We ran ωB97X-D3(BJ) on the gas-phase ligand exchange IrCl(CO)3 + SiH2Cl2 → IrH(CO)3 + SiHCl3 and found that its transition-state entropy at 298 K and 1 bar (relative to the separated reactants, singlet path, step 2 of 2) is -182.3 J/(mol K) and its zero-point contribution to the transition-state enthalpy (relative to the separated reactants, singlet path, step 2 of 2) is 2.1 kJ/mol. When the gas-phase proton-transfer reaction MoO(NH2)2Cl2 + NH3 → MoO(NH2)3Cl + HCl is calculated with ωB97X-D3(BJ), the transition-state entropy at 298 K and 1 bar (relative to the separated reactants, singlet path, step 2 of 2) is -146.7 J/(mol K) and the zero-point contribution to the transition-state enthalpy (relative to the separated reactants, singlet path, step 2 of 2) is -6.6 kJ/mol. We ran ωB97X-D3(BJ) on gas-phase ligand exchange between MoO2Cl2 and BBr3 to form MoO2BrCl and BBr2Cl and found that its transition-state entropy at 298 K and 1 bar (relative to the separated reactants, singlet path, step 1 of 2) is -173.0 J/(mol K) and its zero-point contribution to the transition-state enthalpy (relative to the separated reactants, singlet path, step 1 of 2) is 0.8 kJ/mol. When the gas-phase protolysis Ti(N(CH3)2)3Cp + HI → Ti(N(CH3)2)2CpI + HN(CH3)2 is calculated with ωB97X-D3(BJ), the transition-state entropy at 298 K and 1 bar (relative to the separated reactants, singlet path, step 2 of 2) is -186.6 J/(mol K) and the zero-point contribution to the transition-state enthalpy (relative to the separated reactants, singlet path, step 2 of 2) is 28.2 kJ/mol. When the gas-phase ligand exchange HfI4 + TiCl4 → HfClI3 + TiCl3I is calculated with ωB97X-D3(BJ), the transition-state entropy at 298 K and 1 bar (relative to the separated reactants, singlet path, step 2 of 2) is -160.1 J/(mol K) and the zero-point contribution to the transition-state enthalpy (relative to the separated reactants, singlet path, step 2 of 2) is 1.2 kJ/mol. When the gas-phase ligand exchange ReF6 + TiCl4 → ReClF5 + TiCl3F is calculated with ωB97X-D3(BJ), the transition-state entropy at 298 K and 1 bar (relative to the separated reactants, doublet path, step 1 of 2) is -160.8 J/(mol K) and the zero-point contribution to the transition-state enthalpy (relative to the separated reactants, doublet path, step 1 of 2) is 5.7 kJ/mol. We ran ωB97X-D3(BJ) on the gas-phase ligand exchange Mo(CH2CHCH2)Cp(CO)2 + AlI3 → MoCpI(CO)2 + Al(CH2CHCH2)I2 and found that its transition-state entropy at 298 K and 1 bar (relative to the separated reactants, singlet path, step 1 of 2) is -194.4 J/(mol K) and its zero-point contribution to the transition-state enthalpy (relative to the separated reactants, singlet path, step 1 of 2) is 1.4 kJ/mol.